Calculated properties

* Rh(100) surface under thermal ALD of Rh with [RhCl(PF3)2]2 and NH3 supplied in turn, doses: 10 Pa for 2 s then 100 Pa for 10 s, with 5 s purges: a mean-field microkinetic model on r2SCAN+rVV10//rev-vdW-DF2 (worse than guessing on published processes) (remark: this model missed its lab check; depends on steps whose barriers are unknown; saturation is unsure, as dense layers rebuild the surface; self-limited growth) net Rh deposition per ALD cycle at 200 °C 1.0 atoms/nm², net Rh deposition per ALD cycle at 300 °C 3.0 atoms/nm²